When the splitting of a free RuO3 molecule into neutral RuO2 and O fragments is calculated with r²SCAN-D4//ωB97X-D3(BJ) (remark: not checked against measurements), the energy required to break the bond at T = 0 K is 5.03 eV. When one CH4 molecule in amorphous SiO2 with one OH group to six Si (modelled as Si36O75H6) (at one cell's bottleneck, in a ring of 7 Si and 7 O atoms, centred 2.1 Å from the nearest atom of the undisturbed glass, closest contact H to O 2.04 Å) is calculated with r²SCAN on r²SCAN+rVV10 geometries (remark: not checked against measurements; the glass is a bond-switching model; counted from a lower form of the glass; a lower path may be missing), the bottleneck energy of the easiest permeation path through the glass, relative to the permeant in vacuum is 1.99 eV and the diffusion barrier (highest point on the lowest-barrier path through the glass, relative to the lowest-energy site) is 2.00 eV. When the reaction Ru(chd)(CO)3 → Ru(chd)(CO)2* + CO (Ru(chd)(CO)3 = tricarbonyl(1,3-cyclohexadiene)ruthenium) at a full inhibitor layer of acetylacetone (enol) (bound by Hacac + NH2* → C5H7O2* + NH3; 3.4 per nm²) on a-Si3N4 slab terminated by NH2 (4.3 nm⁻²) and NH (4.3 nm⁻²) (1.16 nm² of surface per supercell) is calculated with rev-vdW-DF2//r²SCAN+rVV10 (remark: not checked against measurements; from a constrained structure, not a true saddle; its edge-sharing tetrahedra may be unusually reactive; one patch of a glass that a learned potential made; the slab has a lower form), the transition-state level, with the zero of energy at the separated reactants is 5.14 eV, the activation energy Ea referenced to the adsorbed state is 5.69 eV and the increase in TS energy caused by the inhibitor, relative to the uninhibited surface, each at its best site is 4.26 eV. We ran r²SCAN+rVV10 on the reaction [C3H8N]* + HfCp(NMe2)3 → NMe2* + [C3H8N]Hf(C5H5)(NMe2)2* (HfCp(NMe2)3 = (cyclopentadienyl)tris(dimethylamido)hafnium) at a full inhibitor layer of trimethylamine (bound by NMe3 → C3H8N* + ½ H2; 3.4 per nm²), less one molecule per cell, on W(110) (clean surface) (1.48 nm² of surface per supercell) (remark: not checked against measurements; a product has no bond to the surface, and might desorb) and found that its E(adsorbed products) − E(separated reactants) is 0.12 eV. We ran r²SCAN+rVV10 on atomic O adsorbed on hydroxylated monoclinic HfO2(-111), with 2.3 terminal OH, 2.3 bridging OH and 2.3 H2O per nm² (surface coverage 0.76 /nm²) and found that its surface preparation energy (distortion to the adsorption geometry) is 0.60 eV, its interaction energy between the deformed adsorbate and the deformed surface is -3.10 eV, its Ec^nl contribution to E_ads is -0.12 eV, its zero-point energy change upon adsorption (ΔZPE) is 0.08 eV and its highest-frequency harmonic mode of the adsorbate is 913 1/cm. We ran harmonic transition-state theory on rev-vdW-DF2 on SiCl3I(ads) → SiCl2I(ads) + Cl(ads) on Si-terminated CoSi2(111) (remark: this method missed its lab check on barriers) and found that its lg(k_fwd/s⁻¹) at 200 °C is 2.1, its lg(k_fwd/s⁻¹) at 300 °C is 4.1, its lg(k_fwd/s⁻¹) at 400 °C is 5.5, its log10 of the reverse rate coefficient in s⁻¹ per surface site at 300 °C, for unit coverages of the reacting species is -3.8 and its common logarithm of the reaction probability per molecule striking the surface from the gas at 300 °C is -8.8. When polar orthorhombic Hf0.5Zr0.5O2 (space group 29) with cation-site Y at 6.25% and compensating O vacancies on 1.56% of the O sublattice ((111) film with εxx = εyy = +3% in the film plane, one Hf15Zr15Y2O63 SQS supercell, homogeneous reversal, former spacer layers carrying the polarization afterwards and former polar layers acting as spacers) is calculated with r²SCAN+rVV10 (remark: not checked against measurements), the energy difference between the reversed and initial states at fixed dopant positions is 4.6 meV per formula unit, the spontaneous polarization Ps (half the switched charge along c) is 37.0 μC cm⁻² and the out-of-plane spontaneous polarization is 20.8 μC cm⁻². We ran PBEsol + Landauer transport on the Mn-on-Al substitutional defect at a CsCl-type NiAl Σ5 (310)[001] symmetric tilt CSL boundary (GB solute coverage = 1.29 atoms nm⁻²) (remark: the same calculation in r2SCAN missed its lab check on pure metals' clean boundaries; what a magnetic solute adds depends strongly on the functional; may not be converged) and found that its increase in resistance-area product over the clean boundary is 0.038 fΩ m², its area-normalized resistance is 0.594 fΩ m², its average probability of electron reflection is 37.4 % and its area-normalized Landauer conductance is 0.6298 ×10¹⁵ S/m². When a Zn atom (bonded to 4 O at 1.89 to 2.02 Å) in amorphous multicomponent oxide with In, Ga and Zn cations in a mole ratio of 3:1:2 (non-defective cell, melt-quench realization 2) is calculated with HSE06 on r²SCAN geometries (remark: such values missed their lab check; a learned potential made the glass), the C_Q(⁶⁷Zn) is 18.0 MHz. We ran PBEsol on a substitutional Co impurity in fcc Cu (remark: this method missed its lab check) and found that its formation energy change ΔE_form for a -1.5% hydrostatic change in cell volume is -19 meV, its formation energy change ΔE_form for a +1.5% hydrostatic change in cell volume is 18 meV, its ΔEf at -2% biaxial strain in the (111) plane is -33 meV, its ΔEf at +2% biaxial strain in the (111) plane is 32 meV, its formation energy change ΔE_form (uniaxial stress ∥ [100], -1% strain) is -3 meV and its formation energy change ΔE_form (uniaxial stress ∥ [100], +1% strain) is 2 meV. We ran r²SCAN+rVV10 on HF on F-terminated monoclinic ZrO2(-111), 18.0 F per nm² (coverage 0.75 × 10¹⁴ cm⁻², molecular state) (remark: the surface is metastable, as it has a lower form) and found that its surface preparation energy (distortion to the adsorption geometry) is 0.45 eV, its adsorbate deformation energy is 0.13 eV, its interaction energy between the deformed adsorbate and the deformed surface is -1.36 eV, its Ec^nl contribution to E_ads is -0.14 eV, its zero-point energy change upon adsorption (ΔZPE) is 0.08 eV and its highest-frequency harmonic mode of the adsorbate is 2690 1/cm. We ran PBE0-D3(BJ)//ωB97X-D3(BJ) on gaseous Mn(CO)⁻ (quintet, anion of: carbonylmanganese) and found that its electronic energy of the S = 3 state relative to the S = 2 state is 0.31 eV. When interstitial hydrogen in amorphous gallium zinc oxide (Ga:Zn = 5:1) (174-atom cell, configuration 1, Fermi energy at the conduction band edge, ½H2 reference) is calculated with r2SCAN (remark: a learned potential made the glass; not checked against measurements), the min. E_f over sites (charge state +1) is -0.77 eV and the minimum formation energy across sites in the -1 charge state, excluding non-hydride configurations at -1 is 0.52 eV. When CH3CH2C* dissociation to CH3CHC* and H* on the Mo/N termination of β-Mo2N(001) is calculated with harmonic transition-state theory on optB88-vdW//rev-vdW-DF2 (remark: the same calculation in rev-vdW-DF2 missed its lab check on barriers), the lg(k_fwd/s⁻¹) at 200 °C is 10.3, the lg(k_fwd/s⁻¹) at 300 °C is 10.8, the lg(k_fwd/s⁻¹) at 400 °C is 11.2 and the log10 of the reverse rate coefficient in s⁻¹ per surface site at 300 °C, for unit coverages of the reacting species is 8.1. When the lanthanum adatom on the Si termination of ThSi2-type LaSi2(101) (ideal bulk-truncated surface) is calculated with RPBE (remark: not checked against measurements; its lowest form is Si vacancy plus Si adatom plus La adatom; a lower form of the defect may exist; another, rearranged cut of this plane is lower; this ideal face wouldn't be stable in equilibrium), the E_form^eff (T = 300 °C, vs. bulk crystal at exact stoichiometry) is -0.17 eV. When Ni impurity in Ta (No. 229) is calculated with r2SCAN (remark: this method missed its lab check on differences between solutes), the Q_vac (equilibrium, from the most stable site) is 4.21 eV.